Calculated properties

r²SCAN ΔSCF on r²SCAN+rVV10 geometries gives a C atom (bonded to 2 H, O and C; one of 3 alike) of intact adsorbed (3-aminopropyl)triethoxysilane on amorphous SiO2 with 4.1 F atoms/nm² (coverage 0.69 per nm²) (remark: its lab check passed, but had no case like this; one small patch, and a learned potential made the glass; the surface is metastable, as it has a lower form) a core-level C 1s binding energy (from the vacuum level of the adsorbate-free surface, calibrated to one measured line) of 292.49 eV. HSE06 ΔSCF on r²SCAN+rVV10 geometries gives a C atom (bonded to 3 H and N; one of 8 alike) of intact adsorbed Hf(NMe2)4 on aminated monoclinic HfO2(001), with 3.8 bridging NH2 and 3.8 bridging OH per nm² (coverage 0.95 per nm²) (remark: its lab check passed, but had no case like this; the surface is metastable, as it has a lower form; at best metastable, as a reacted form is lower) a core-level C 1s binding energy (from the vacuum level of the adsorbate-free surface, calibrated to one measured line) of 289.48 eV. HSE06 ΔSCF on r²SCAN+rVV10 geometries predicts that a C atom (bonded to H, 2 C and La; one of 15 alike) of intact adsorbed LaCp3 on hydroxylated α-Al2O3(0001) surface with 15.3 bridging OH groups per nm² (coverage 0.73 per nm²) (remark: its lab check passed, but had no case like this; less sure, as electrons probably drifted into a level that the hole pulls down) has a core-level C 1s binding energy (from the vacuum level of the adsorbate-free surface, calibrated to one measured line) of 288.23 eV.